compound  space group  case  method  remark  result
aqueous-phase reaction of SiH$_{3}$–OSiH$_{3}$ (HSQ cluster model) with HF plus H$_{3}$O⁺ that breaks the Si–O bond  -  explicit solvation by 3 extra waters, 1 molar etchant in preassociated form, associative channel  ωB97M-V/SMD//B3LYP-D4  this method missed its lab check  electronic energy of the reactant complex relative to the separated reactants -25.2 kJ/mol; electronic energy of the first transition state relative to the separated reactants (Si-F forms and 2 H transfers) -3.3 kJ/mol; electronic energy of the first intermediate relative to the separated reactants (adduct) -7.8 kJ/mol; electronic energy of the second transition state relative to the separated reactants (H transfer) -7.6 kJ/mol; electronic energy of the second intermediate relative to the separated reactants (adduct) -32.6 kJ/mol; electronic energy of the product complex relative to the separated reactants -39.5 kJ/mol
AlN(10-10), with one OH on each top Al and one H on each top N, after replacing 4.3 OH per nm² by Cl  -  surface area of 0.93 nm² per cell  r2SCAN+rVV10  the starting surface has a lower form  shift of the vacuum level from the unmodified surface (against the potential deep in the slab) 1.15 eV
trisilylamine adsorbed on Mo(110), with half a layer of O in threefold hollows (2×1)  -  coverage 0.89 per nm², reacted: split into Si3NH6 (on Mo and O) and 3 × H (on Mo), 3 Si-H bonds opened  vdW-DF2  not checked against measurements; other products may be lower  reactive adsorption energy from the gas (negative if exothermic) -1.70 eV
amorphous indium zinc oxide with an atomic In:Zn ratio of 5:1  -  In atom (bonded to 6 O at 2.14 to 2.43 Å), pristine, quenched model 1  LAK on r2SCAN geometries  such values missed their lab check, which had only other elements; a learned potential made the glass  quadrupole coupling C_Q of ¹¹⁵In -193 MHz
the reaction Ti(N(CH3)2)2Cl* + Al(CH3)3Cl* → Ti(N(CH3)2)2(CH3)Cl* + Al(CH3)2Cl* on Al-terminated Al3Ti(110)  -  -  RPBE//rev-vdW-DF2  this method puts whole depositions too far uphill; an adsorbate has partly split  reaction energy (each species adsorbed separately) 0.34 eV
freestanding (101)-oriented tetragonal Hf$_{0.5}$Zr$_{0.5}$O$_{2}$ (P42/nmc) thin film with a thickness of 5 cation layers  -  indices based on a 3.6 × 3.6 × 5.2 Å unit cell, alternating Hf/Zr layers, 2 substitution(s) of 2 F for one O per 45 Å² on each side  r2SCAN+rVV10  not checked against measurements  mean bond length of F bound to 1 cation (at the face with the lower vacuum level) 1.89 Å; mean Bader charge of F bound to 1 cation (at the face with the lower vacuum level) -0.66 e; mean bond length of F bound to 2 cations (at the face with the lower vacuum level) 2.23 Å; mean Bader charge of F bound to 2 cations (at the face with the lower vacuum level) -0.78 e; mean bond length of O bound to 3 cations (at the face with the lower vacuum level) 2.11 Å; mean Bader charge of O bound to 3 cations (at the face with the lower vacuum level) -1.29 e
the reaction SiI* + H* → HI* + Si* on Si-terminated IrSi(011) (axes b < a < c)  -  -  optB88-vdW//rev-vdW-DF2  the same calculation in rev-vdW-DF2 missed its lab check; an adsorbate has partly split; no saddle, and the path may rise further  energy of the proposed path's top above the separately adsorbed reactants 1.26 eV
a-In–Ga–Zn–O with cation ratio In:Ga:Zn = 3:1:2  -  O atom (neighbours Zn at 2.04 Å (which has 5 O), In at 2.06 Å (4 O), In at 2.09 Å (6 O); 2.65 Å from the defect) at an O vacancy (charge +1; the missing O was bonded to 1 In, 1 Ga and 2 Zn; nearest metals Ga at 1.8 Å, In at 2.0 Å, Zn at 2.6 Å, Zn at 2.8 Å and Zn at 2.9 Å)  DFT (r2SCAN)  not checked against measurements; a learned potential made the glass; the structure isn't a minimum in HSE06; this form is never the stable one in HSE06  isotropic ¹⁷O hyperfine coupling -64.0 MHz; principal ¹⁷O hyperfine value (smallest in size) -43.0 MHz; principal ¹⁷O hyperfine value (middle in size) -44.0 MHz; principal ¹⁷O hyperfine value (largest in size) -105 MHz
a-In–Ga–Zn–O with cation ratio In:Ga:Zn = 5:1:3  -  O atom (bonded to 1 In, 1 Ga and 2 Zn; 2.50 Å from the defect) at an O vacancy holding one H (charge +1; as H on metal; the missing O was bonded to 2 In, 1 Ga and 1 Zn; nearest metals In at 2.0 Å, In at 2.2 Å, Zn at 2.5 Å, Ga at 2.8 Å and Zn at 3.6 Å)  DFT (r2SCAN)  such values missed their lab check; a learned potential made the glass; the structure isn't a minimum in HSE06  quadrupole coupling C_Q of ¹⁷O -3.22 MHz; field-gradient asymmetry η 0.83
near-interface V_S, amorphous HfO$_{2}$ on 1L MoS$_{2}$  -  z = 1.5 Å into the ML MoS$_{2}$ from interface 2, site with 3 Mo nearest neighbours  HSE06+D3(BJ)  one site in one model; this method missed its lab check  isotropic Mo-95 hyperfine coupling of the atom with the most spin (charge state -2) 35.3 MHz
H-covered 4H-SiC(000$\bar{1}$) with bilayer steps, apart from the reacting sites  -  reaction SiHCl(g) → SiHCl* (addition to dangling bonds; the Si atom bridges the two sites) at an atom of a step's edge and the lower terrace's nearest (bare Si and bare C), A = 2.62 nm² per surface cell  RPBE//r2SCAN+rVV10  not checked against measurements  reaction energy (from the separated reactants to the product) -3.94 eV
amorphous InGaZnO4 of low density (5.24 g/cm³)  -  O atom (bonded to 2 In and 1 Zn; 3.57 Å from the defect) at an O vacancy (charge 0; the missing O was bonded to 1 In, 1 Ga and 1 Zn; nearest metals In at 1.4 Å, Ga at 1.4 Å, Zn at 2.6 Å, Zn at 3.4 Å and Zn at 3.5 Å)  DFT (r2SCAN)  not checked against measurements; a learned potential made the glass; with the core hole its sign may differ  initial-state O 1s binding-energy shift (relative to its element's mean in the defect-free film) -0.76 eV; initial-state O 1s binding-energy shift (relative to the same atom without the defect) 0.09 eV
amorphous Al2O3 with 7.2 OH per nm²  -  tetrakis(dimethylamido)hafnium adsorbed on a full inhibitor layer of (dimethylamino)trimethylsilane (bound by SiMe3(NMe2) + H* → SiC3H9* + C2H7N; 2.7 per nm²), 1.11 nm² cell  r2SCAN+rVV10  not checked against measurements; one patch of a glass that a learned potential made; the slab has a lower form  molecular adsorption energy (negative if bound) -0.80 eV
C$_{2}$F$_{5}$CH$_{2}$OH⁺ → H⁺ + CF$_{3}$CF$_{2}$CHOH in the gas phase  -  parent molecule: 2,2,3,3,3-pentafluoro-1-propanol  ωB97M-V//ωB97X-D3(BJ)  not checked against measurements  dissociation energy at 0 K 6.62 eV
Si$_{28}$B$_{6}$P$_{4}$O$_{75}$ glass (a borophosphosilicate with Si, B and P in the atomic proportions 14:3:2)  -  one CO2 molecule, at the limiting constriction of one cell, ringed by 8 Si, 1 B, 2 P and 11 O atoms, centre 1.85 Å from the nearest atom of the unperturbed matrix, nearest contact C–O at 2.52 Å  r2SCAN+rVV10  the glass is a bond-switching model  length of the hop over the barrier 3.3 Å; largest net move of an atom of the glass in the hop over the barrier 0.2 Å; barrier of that single hop from its shallower side (at coarser settings) 0.32 eV; barrier of that single hop from its deeper side (at coarser settings) 0.44 eV
amorphous Si$_{3}$N$_{4}$ with surface densities of 4.3 NH$_{2}$ and 4.3 NH per nm²  -  reaction [C2H3O2]* + HfCp(NMe2)3 → NMe2* + [C2H3O2]Hf(C5H5)(NMe2)2 (HfCp(NMe2)3 = (cyclopentadienyl)tris(dimethylamido)hafnium) at a full inhibitor layer of acetic acid (bound by AcOH + NH2* → C2H3O2* + NH3; 4.3 per nm²), less one molecule per cell,, 1.16 nm² slab cell, gas phase at 10 Pa  transition-state theory on r2SCAN+rVV10  not checked against measurements; from a constrained structure, not a true saddle; its edge-sharing tetrahedra may be unusually reactive; one patch of a glass that a learned potential made; the slab has a lower form; with estimated vibrations  log10 of the prefactor of the reaction from the adsorbed state in s⁻¹ (250 °C) 10.3; log10 of the rate constant of the reaction from the adsorbed state in s⁻¹ (250 °C) -5.9
amorphous WO3 with 4.1 OH per nm² (a model of tungsten's native oxide)  -  reaction [C4H12NSi]H* + Ru(EtCp)2 → [C4H12NSi]Ru(EtCp)* + EtCpH (Ru(EtCp)2 = bis(ethylcyclopentadienyl)ruthenium) at a full inhibitor layer of bis(dimethylamino)dimethylsilane (bound by SiMe2(NMe2)2 + 2 H* → SiC4H13N* + C2H7N; 2.0 per nm²), 1.46 nm² cell, gas at 10 Pa  transition-state theory on ωB97M-V//r2SCAN+rVV10  not checked against measurements; a structure isn't fully relaxed; from a constrained structure, not a true saddle; one patch of a glass that a learned potential made; the final products' energy is unknown; with estimated vibrations  log10 of the net rate per site in s⁻¹, ignoring competing reactions (150 °C) -53.2; log10 of the net rate per site in s⁻¹, ignoring competing reactions (250 °C) -43.3; log10 of the net rate per site in s⁻¹, ignoring competing reactions (350 °C) -36.5
a-In–Ga–Zn–O with cation ratio In:Ga:Zn = 4:2:3  -  O atom (neighbours In at 2.10 Å (which has 5 O), In at 2.18 Å (5 O), In at 2.18 Å (5 O), In at 2.52 Å (6 O); 2.43 Å from the defect) at an O vacancy holding two H (charge 0; as two H on metals; the missing O was bonded to 3 In; nearest metals In at 1.9 Å, In at 2.2 Å, In at 2.3 Å, Zn at 2.9 Å and Zn at 3.2 Å)  HSE06 ΔSCF on r2SCAN geometries  not checked against measurements; a learned potential made the glass  core-level O 1s binding-energy shift (relative to its element's mean in the defect-free film) -0.74 eV
amorphous-phase SiO$_{2}$  -  one He atom  transition-state theory on r2SCAN+rVV10  a learned potential made the glass; uncertain by an order of magnitude or more  log10 of the permeability in mol/(m s Pa) (dilute gas, 200 °C, median over 5 cells) -15.3; log10 of the permeability in mol/(m s Pa) (dilute gas, 400 °C, median over 5 cells) -14.6; log10 of the permeability in mol/(m s Pa) (dilute gas, 900 °C, median over 5 cells) -13.9
amorphous Ga-Zn oxide (Ga:Zn = 2:1)  -  Zn atom (neighbours O at 1.90, 1.95 and 2.04 Å; H at 1.79 Å; nearest metal Zn at 2.80 Å; 1.79 Å from the defect) at interstitial H (charge 0; as H on metal; nearest metals Zn at 1.7 Å, Zn at 1.8 Å, Zn at 2.1 Å, Ga at 3.3 Å and Ga at 3.5 Å)  DFT (r2SCAN)  a learned potential made the glass; the isotropic part lacks core polarization; this form is never the stable one in HSE06  isotropic ⁶⁷Zn hyperfine coupling -21.7 MHz; principal ⁶⁷Zn hyperfine value (smallest in size) -11.3 MHz; principal ⁶⁷Zn hyperfine value (middle in size) -26.4 MHz; principal ⁶⁷Zn hyperfine value (largest in size) -27.5 MHz
diamond cubic silicon  Fd$\bar{3}$m  V$_\text{Si}$–Sn$_\text{Si}$ complex, most stable geometry for each charge state  DD-r2SCAN  -  lowest principal value of the elastic dipole (positive if it expands the crystal) (charge -1, Fermi level at the valence band top) -20.3 eV; middle principal value of the elastic dipole (positive if it expands the crystal) (charge -1, Fermi level at the valence band top) -2.5 eV; highest principal value of the elastic dipole (positive if it expands the crystal) (charge -1, Fermi level at the valence band top) 2.4 eV
gaseous RuBr(CO)2⁺  -  singlet, cation of: bromodicarbonylruthenium  B2GP-PLYP-D3(BJ)//ωB97X-D3(BJ)  -  electronic energy of the triplet relative to the singlet 0.49 eV
the gas-phase ligand exchange NbI5 + AlCl3 → NbClI4 + AlCl2I  -  -  collision-limit rate theory on CCSD(T)//ωB97X-D3(BJ)  not checked against measurements; no saddle was found, and the real rate may be far lower  log10 of an upper bound on the rate constant in cm³ molecule⁻¹ s⁻¹ (100 °C, high-pressure limit) -10.3; log10 of an upper bound on the rate constant in cm³ molecule⁻¹ s⁻¹ (200 °C, high-pressure limit) -10.0; log10 of an upper bound on the rate constant in cm³ molecule⁻¹ s⁻¹ (300 °C, high-pressure limit) -9.9; log10 of an upper bound on the rate constant in cm³ molecule⁻¹ s⁻¹ (400 °C, high-pressure limit) -9.8
gaseous Mo(EtCp)(CO)2(NO)  -  name: dicarbonyl(ethylcyclopentadienyl)(nitrosyl)molybdenum  ωB97M-V//ωB97X-D3(BJ)  not checked against measurements  vertical electron affinity 0.18 eV; adiabatic electron affinity 0.83 eV; anion vertical detachment energy 1.63 eV
CH$_{3}$CCHCCH$_{2}$(ads) on RhAl(110) with Al/Rh termination  -  -  rev-vdW-DF2  -  net Bader charge on the adsorbate -1.50 e; work function change on adsorption (one adsorbate per 1.01 nm²) -0.55 eV; highest harmonic wavenumber of the adsorbate 3033 cm-1
wurtzite AlN with Cr on 16.7% of the cation sites  -  stress-free, one quasi-random Al40Cr8N48 cell  hybrid DFT (HSE06)  this method missed its lab check  calculated band gap (counting any defect levels) 1.7 eV
Ge substituting for one Ta atom at a depth of 4.0 Å in Al-terminated Al$_{3}$Ta(110)  -  Ge shifts off the site during geometry optimization  r2SCAN+rVV10 on rescaled rev-vdW-DF2 geometries  the same calculation in rev-vdW-DF2 missed its lab check on pure metals  substitution energy (Ge taken from solid Ge, Ta returned to solid Ta) 2.76 eV
reaction Cu(iPr-amd)* → Cu(CH3CH(CH2)NC(CH3)NCH(CH3)CH3)* + H* on Al-terminated θ-CuAl2(001)  -  iPr-amd: N,N'-diisopropylacetamidinate  harmonic transition-state theory on optB88-vdW//rev-vdW-DF2  the same calculation in rev-vdW-DF2 missed its lab check on barriers  log10 of the forward rate constant in s⁻¹ (200 °C) -2.1; log10 of the forward rate constant in s⁻¹ (300 °C) 0.4; log10 of the forward rate constant in s⁻¹ (400 °C) 2.2; log10 of the backward rate constant in s⁻¹ (300 °C, per site at unit coverages) 0.9; log10 of the reaction probability per collision from the gas (300 °C) 0.0
aqueous cleavage of the Ge-Si bond of Ge(OSiH3)(SiH3)2-SiH3 (a cluster model of SiGe under its native oxide) by F⁻  -  3 additional explicit H₂O, etchant at 1 mol L⁻¹, associative reaction path  ωB97M-V/SMD//B3LYP-D4  this method missed its lab check; ωB97M-V's barriers for Ge and SiGe are far above those from measured etch rates  Gibbs energy barrier at 25 °C (largest rise from the reactants or any minimum reached first) 144.8 kJ/mol; log10 of the Eyring rate per bond in s⁻¹ (25 °C, 1 mol/L of etchant) -12.6; log10 of the second-order Eyring rate constant per bond in L mol⁻¹ s⁻¹ (25 °C, dilute limit) -12.6
Pca2_1 ZrO$_{2}$:(La,Ga) with 6.25% La and 6.25% Ga on the cation sublattice and 3.12% charge-compensating V_O on the O sublattice  -  no applied stress, random alloy modelled by one Zr$_{28}$La$_{2}$Ga$_{2}$O$_{62}$ SQS, single-domain, axis convention: 1 the longest axis, 3 parallel to P on the fluorite-referenced branch  r2SCAN+rVV10  not checked against measurements; the polar phase is strongly distorted  elastic constant C11 280 GPa; elastic constant C22 353 GPa; elastic constant C33 362 GPa; elastic constant C23 131 GPa; elastic constant C13 97 GPa; elastic constant C12 129 GPa
NH3 adsorbed on a free monolayer of MoSe2  -  coverage 0.66 per nm², intact  HSE06-D3//r2SCAN+rVV10  not checked against measurements  adsorption energy (negative if bound) -0.20 eV
Hf$_{0.5}$Zr$_{0.5}$O$_{2}$ (polar orthorhombic Pca2₁) doped with Sm on 12.5% of the cation sublattice and charge-balanced by vacancies on 3.12% of O sites  -  zero external stress, random alloy modelled by one Hf$_{14}$Zr$_{14}$Sm$_{4}$O$_{62}$ SQS  DFT (PBEsol)  not checked against measurements; the polar phase is strongly distorted  lattice constant a 5.218 Å; lattice constant b 5.102 Å; lattice constant c 5.136 Å